First-principles data

Calculations on interstitial P diffusion in molybdenum silicide (Mo3Si) (space group #223) with r²SCAN + harmonic transition-state theory (remark: not checked against measurements; most of the impurity would be trapped at vacancies, so a measured diffusivity would be lower) yield a log₁₀ D (D in m²/s) at 100 °C of -8.9, a log₁₀ D (D in m²/s) at 400 °C of -8.1, a log₁₀ D (D in m²/s) at 800 °C of -7.9, a diffusion Ea (local Arrhenius slope, 400 °C) of 0.11 eV and a base-10 logarithm of the Arrhenius prefactor for diffusion in m²/s at 400 °C of -7.3. Calculations on the reaction Si2H6* → 2 SiH3* on Ru(0001) precovered with 5.9 Cl per nm² (1.02 nm² cell) with optB88-vdW//rev-vdW-DF2 (remark: the same calculation in rev-vdW-DF2 missed its lab check on clean surfaces' barriers; the barrier may be too low, as DFT didn't follow the whole path) yield a reverse reaction barrier with respect to separately adsorbed products of 1.25 eV and a saddle-point energy with respect to the gaseous reactant of -2.11 eV. With HSE06 on r²SCAN geometries, we obtain for a Zn atom (with a share of the trapped electrons; neighbours O at 1.98, 2.00 and 2.18 Å; nearest metal Zn at 2.46 Å; 1.67 Å from the defect) at an O vacancy (charge 0; the missing O was bonded to 4 Zn; nearest metals Zn at 1.7 Å, Zn at 1.7 Å, Zn at 1.8 Å, Zn at 2.4 Å and Zn at 3.2 Å) in amorphous In-Zn oxide (In:Zn = 1:5) (remark: such values missed their lab check; a learned potential made the glass) an electric quadrupole interaction constant C_Q(⁶⁷Zn) of 20.1 MHz and an electric-field-gradient (EFG) asymmetry η of 0.49. With ωB97M-V/C-PCM//B3LYP-D4, we obtain for aqueous-phase Si–N bond cleavage by H2O in the silicon nitride model cluster Si(OH)3-NHSiH3 (extra explicit H2O: 2, medium: pure water, mechanism: associative) (remark: this method missed its lab check) a G(reactant complex) − G(separated reactants) at 25 °C of 11.0 kJ/mol, a relative Gibbs free energy of TS1 (Si-O bond forming and 2 H transfers, 25 °C, separated reactants set to zero) of 96.1 kJ/mol, a relative Gibbs energy of the intermediate adduct (25 °C, separated reactants taken as zero) of 24.2 kJ/mol, a Gibbs energy at 25 °C of the second transition state, where the silicon–nitrogen bond breaks, referenced to infinitely separated reactants of 28.5 kJ/mol and a G_rel of the product complex (25 °C, reference: infinitely separated reactants) of -19.6 kJ/mol. Calculations on 2H-WS2 (space group P63/mmc) with I replacing 1% of the S atoms (3.7×10²⁰ cm⁻³) (ordered uncharged dopants in a bulk layered crystal, r2SCAN+rVV10-optimized lattice of the undoped material, spin-orbit effects ignored) with LAK on r²SCAN+rVV10 geometries (remark: not checked against measurements; its carriers are neither clearly free nor bound) yield a M_tot per dopant of 0.68 Bohr magnetons, a magnetic moment of the iodine atom of 0.03 Bohr magnetons and a magnetic moment on the neighbours of I of 0.41 Bohr magnetons. With r²SCAN-D4//ωB97X-D3(BJ), we obtain for the gas-phase reaction Rh(Me-amd)(CO)2 + Br → Rh(CH3NC(CH2)NCH3)(CO)2 + HBr (Me-amd: N,N'-dimethylacetamidinate) (remark: the same calculation in ωB97M-V missed its lab check on activation energies; the saddle lies below the separated products) a Δ‡H at 298 K (doublet PES, referenced to separated reactants) of -2.3 kJ/mol. Calculations on an In atom (bonded to 5 O at 2.05 to 2.36 Å; 3.3 Å from the defect's centre; 0.4 Å into the amorphous In3GaZn2O8 from the interface) at C on O's site with added H (charge +7; 0.6 Å into the amorphous In3GaZn2O8 from the interface) in a stack of amorphous Al2O3 on amorphous In3GaZn2O8 with r²SCAN ΔSCF on HSE06 geometries (remark: atoms' shifts narrowly missed their lab check; one small model of the interface; includes a wider rearrangement of the stack; an unsure alignment; atoms move off their sites) yield an In 3d BE shift (reference: mean peak position inside the amorphous In3GaZn2O8, defect absent) of 1.50 eV. With r²SCAN ΔSCF on r²SCAN+rVV10 geometries, we obtain for an N atom (bonded to 2 C and Al) of intact adsorbed Al(NMe2)3 on hydroxylated monoclinic HfO2(-111), with 2.3 terminal OH and 2.3 bridging OH per nm² (coverage 0.76 per nm²) (remark: not checked against measurements) a N 1s core-electron binding energy shift (ΔCEBE) from N bonded to 2 C and Al in an isolated Al(NMe2)3 molecule of -1.28 eV, an initial-state part of the N 1s shift (relative to N bonded to 2 C and Al in gaseous Al(NMe2)3) of -0.50 eV and a final-state (screening) part of the N 1s shift (relative to N bonded to 2 C and Al in gaseous Al(NMe2)3) of -0.78 eV.